## WB6O12 in R-3, #148
DFT-r2SCAN results
crystal density: 2.74 g/cm3
cohesive energy Ec: 6.59 eV/atom

## Zn3Mg5Se16 in R-3, #148
r2SCAN+rVV10 results
crystal density: 5.06 g/cm3
energy relative to competing phases: 43 meV atom⁻¹
cohesive energy Ec: 3.18 eV/atom

## Rb5Cu5O12 in C2/m, #12
r2SCAN+U results
crystal density: 3.23 g/cm3
energy relative to competing phases: 76 meV atom⁻¹

## ScHf4Ag2B8 in P3m1
DFT-r2SCAN results
crystal density: 9.93 g/cm3
energy relative to competing phases: 77 meV atom⁻¹
cohesive energy Ec: 6.49 eV/atom
DOS(EF): 0.22 per eV per atom

## Cu2Ag6Zn3Si2 in Pmma
DFT-r2SCAN results
crystal density: 8.47 g/cm3
cohesive energy Ec: 2.96 eV/atom
DOS(EF): 0.238 per eV per atom

## B5As4P in I-4
DFT-r2SCAN results
crystal density: 4.82 g/cm3
energy relative to competing phases: 25 meV atom⁻¹
cohesive energy Ec: 4.76 eV/atom

## Ga2ZnGeN4 in Pmn2_1, #31
r2SCAN+rVV10 results
crystal density: 6.14 g/cm3
cohesive energy Ec: 4.43 eV/atom

## BeZn2Te2Se in Cmc2_1, #36
r2SCAN+rVV10 results
crystal density: 5.45 g/cm3
energy relative to competing phases: 63 meV atom⁻¹
cohesive energy Ec: 3.10 eV/atom

## Cd2Mg2BaTe5 in P-4m2, #115
DFT-r2SCAN results
crystal density: 4.96 g/cm3
energy relative to competing phases: 48 meV atom⁻¹
cohesive energy Ec: 2.92 eV/atom

## AuO2 in P4_2/mnm, #136
DFT-r2SCAN results
crystal density: 10.73 g/cm3
energy relative to competing phases: 231 meV atom⁻¹
cohesive energy Ec: 2.93 eV/atom
DOS(EF): 0.28 per eV per atom

## V5Nb3O20 in P1, #1
r2SCAN+U results
crystal density: 3.20 g/cm3
energy relative to competing phases: 14 meV atom⁻¹

## Sb2O3 in Iba2, #45
DFT (LDA) results
crystal density: 6.33 g/cm3
observed: Sb2O3 (orthorhombic, Pccn): density 5.7 g/cm³ (approximate)

## Ba4Pd3Si16As4 in P-43n
DFT-r2SCAN results
crystal density: 4.71 g/cm3
energy relative to competing phases: 153 meV atom⁻¹
cohesive energy Ec: 4.32 eV/atom

## SnTl2TeS2 in Cmcm, #63
r2SCAN+rVV10 results
crystal density: 6.67 g/cm3
energy relative to competing phases: 24 meV atom⁻¹
cohesive energy Ec: 3.23 eV/atom

## AlGaN2 in Pmc2_1, #26
DFT-r2SCAN results
crystal density: 4.76 g/cm3
energy relative to competing phases: 3 meV atom⁻¹
cohesive energy Ec: 5.14 eV/atom

## CaSn3Ge4Te8 in Cm
r2SCAN+rVV10 results
crystal density: 6.04 g/cm3
cohesive energy Ec: 3.38 eV/atom